Q: What does optB88-vdW on rev-vdW-DF2 geometries give for an ordered monolayer of the carboxylic acid C9H18O2 (R-COOH → RCOO* + ½ H2, R = octyl) on adsorbate-free Mo(110) surface (4.09 molecules per square nanometre, with 2 in the computational cell) (remark: this kind of calculation missed its lab check; such changes were mostly too negative; noisy by about 0.05 eV; a carboxylate has bent over, and binds through its carbon too)?
A: The work function difference (coated minus uncoated) is -0.74 eV.